Calculated properties

When WSb2S (C2/m) is calculated with r²SCAN, the formation energy per atom is -0.29 eV per atom.

When Mg3Au2Ag2 (R-3m) is calculated with PET-MAD-S 1.6 (machine-learned potential), the formation energy per atom is -0.39 eV per atom.

When Ca3Pd2Sn3 (C2/m) is calculated with PET-OMAD-S (machine-learned potential), the formation energy per atom is -0.73 eV per atom.

When La3Au3As2PH3 (R3) is calculated with vdW-DF2, the formation energy per atom is -0.74 eV per atom.

When ordered CdS₀.₇₅Se₀.₂₅ (Pmn2₁, orthorhombic) is calculated with r2SCAN+SOC (remark: doubtful: it includes the strain energy of another functional's geometry), the formation energy per atom is -0.81 eV per atom.

When Ti₂V₂SiC₂ (C2/m, monoclinic) is calculated with GGA-PBEsol, the formation energy per atom is -0.50 eV per atom.

When InAl2PSb2 (P3m1) is calculated with r²SCAN, the formation energy per atom is -0.26 eV per atom.

We ran DFT-LDA on Co₃Ga₂Al₂ (R3̄m, rhombohedral) (remark: doubtful: it includes the strain energy of another functional's geometry) and found that its formation energy per atom is -0.42 eV per atom.

When YAl₃O₆ (C2/c, monoclinic) is calculated with WC (remark: doubtful: it includes the strain energy of another functional's geometry), the formation energy per atom is -3.21 eV per atom.

We ran HSE on UNi₃Pt₂ (Imm2, orthorhombic) (remark: doubtful: it includes the strain energy of another functional's geometry) and found that its formation energy per atom is -0.36 eV per atom.

When La₂Pt₆Zn (P3̄m1, trigonal) is calculated with PET-MAD-S 1.6 (machine-learned potential), the formation energy per atom is -0.93 eV per atom.

We ran PET-OMat-S (machine-learned potential) on Ru₃Pt₅ (P4/mmm, tetragonal) and found that its formation energy per atom is 0.02 eV per atom.

When Ti₃Ru₂Pt (P4/mmm, tetragonal) is calculated with r2SCAN+SOC (remark: doubtful: it includes the strain energy of another functional's geometry), the formation energy per atom is -0.83 eV per atom.

When CuCd₂GaS₄ (I4̄2m, tetragonal) is calculated with r2SCAN+D3(BJ) (remark: doubtful: it includes the strain energy of another functional's geometry), the formation energy per atom is -0.76 eV per atom.

We ran GAM on KLiO (Cmce, orthorhombic) (remark: doubtful: it includes the strain energy of another functional's geometry) and found that its formation energy per atom is -1.18 eV per atom.

When Fr₅AuBr₄ (I4/mmm, tetragonal) is calculated with r²SCAN, the formation energy per atom is -1.68 eV per atom.

When AgCu₅Zn₄ (P4/mmm, tetragonal) is calculated with r2SCAN+rVV10, the formation energy per atom is -0.07 eV per atom.

We ran MACE-MPA-0 (machine-learned potential) on ordered Hf₁.₅Zr₀.₅N₂O (Amm2, orthorhombic) and found that its formation energy per atom is -2.26 eV per atom.

When HfMoCN (P31m, trigonal) is calculated with MACE-MPA-0 (machine-learned potential), the formation energy per atom is -0.46 eV per atom.

When Pd₅Ag₂Cu₂Sn₃ (Imm2, orthorhombic) is calculated with HSE (remark: doubtful: it includes the strain energy of another functional's geometry), the formation energy per atom is -0.41 eV per atom.

We ran GGA-PBEsol on Fe2Si3Ge5As3P5 (P1) and found that its formation energy per atom is -0.20 eV per atom.

We ran r²SCAN on Sn2SiGe4C (Pm) and found that its formation energy per atom is 0.33 eV per atom.

When AuAsTe (C2/m, monoclinic) is calculated with r²SCAN, the formation energy per atom is 0.01 eV per atom.

We ran r²SCAN on ordered AlP₀.₅As₀.₅ (I4̄2d, tetragonal) and found that its formation energy per atom is -0.69 eV per atom.

When Cu₈Al (I4/mmm, tetragonal) is calculated with TM (remark: doubtful: it includes the strain energy of another functional's geometry), the formation energy per atom is -0.08 eV per atom.

When V₄CuNi₃ (Fmm2, orthorhombic) is calculated with SevenNet-l3i5 (machine-learned potential), the formation energy per atom is -0.08 eV per atom.

We ran rev-vdW-DF2 on ScAsS₄ (P1̄, triclinic) and found that its formation energy per atom is -0.87 eV per atom.

We ran SevenNet-0 (machine-learned potential) on Ge2N2O (Cmc21) and found that its formation energy per atom is -0.59 eV per atom.

We ran PET-MAD-S 1.6 (machine-learned potential) on ordered HgS₀.₄Se₀.₄Te₀.₂ (I4̄m2, tetragonal) and found that its formation energy per atom is -0.22 eV per atom.

We ran r²SCAN on Ba₅Ca (P4/mmm, tetragonal) and found that its formation energy per atom is 0.02 eV per atom.

When rubidium calcium trifluoride (RbCaF₃) (P4/mbm, tetragonal) is calculated with PET-MAD-S 1.6 (machine-learned potential), the formation energy per atom is -3.75 eV per atom.

We ran MACE-MPA-0 (machine-learned potential) on ZrPbO₄ (I4₁/a, tetragonal) and found that its formation energy per atom is -2.20 eV per atom.